Q: What does RPBE//r2SCAN+rVV10 give for the reaction HfBr2* + 2 F* → Hf vacancy + HfF2Br2(g) at a top Hf atom (originally bonded to 6 F; already out on the surface, 6.3 Å from its lattice site) on fluorinated monoclinic HfO2(-111), with 18.3 F per nm² (in a rebuilt form of the surface, 1.31 nm² cell) (remark: not checked against measurements; the surface has many rebuilt forms, and lower ones may exist; the surface is metastable, as it has a lower form)?
A: The energy change on desorption of the etch product is 0.99 eV.

Q: What does ωB97M-V//r2SCAN+rVV10 give for the reaction Hf(OCH3)4* → Hf(OCH3)4(g) at the added Hf atom (originally bonded to 6 F) on HfF4(100) with a single HfF4 unit added (in-plane supercell area: 1.52 nm2) (remark: not checked against measurements)?
A: The energy change on desorption of the etch product is 3.46 eV.

Q: What does ωB97M-V//r2SCAN+rVV10 give for the reaction Al(HCOO)3* → Al vacancy + Al(HCOO)3(g) at a top Al atom (originally bonded to 5 F) on α-AlF3(11-20) (1.39 nm² cell) (remark: not checked against measurements; a state may be metastable)?
A: The energy change on desorption of the etch product is 6.10 eV.